According to r2SCAN meta-GGA, orthorhombic Ba2Ga2Se5 in Pbca, no. 61 has an energy of formation of -1.53 eV/atom.

At the r2SCAN+rVV10 level, trigonal HfGe4Bi5 in P-3m1, no. 164 shows a density of 8.96 g/cm³, an energy above competing phases of 231 meV/atom, a cohesive energy of 3.49 eV/atom and a states at Fermi level of 0.26 per eV per atom.